r²SCAN+rVV10 predicts that an O atom (bonded to 3 W of the surface; one of 2 alike) of reacted RuO4 (split into O2Ru (on W) and 2 × O (on W)) on W(110), with half a layer of O in threefold hollows (2×1) (coverage 0.88 per nm²) (remark: other products may be lower) has a shortest O–W bond length to the surface of 2.00 angstrom, a length of the longest bond from oxygen to surface tungsten of 2.11 angstrom and a z coordinate relative to the highest non-hydrogen atom of the slab without adsorbate of 0.1 angstrom.